Calculated properties

1. Pb2Ti4O9F2 (C2/m): r2SCAN+rVV10 modulus of elasticity in shear 63 GPa, Young's modulus 163 GPa
2. Cr$_{6}$O$_{11}$ (#2): r2SCAN+U modulus of elasticity in shear 115 GPa, Young's modulus 295 GPa
3. MgZnTe$_{2}$ (#31): r2SCAN+rVV10 modulus of elasticity in shear 18 GPa, Young's modulus 47 GPa
4. Fe8Co2Cu (C2/m): DFT-r2SCAN modulus of elasticity in shear 85 GPa, Young's modulus 221 GPa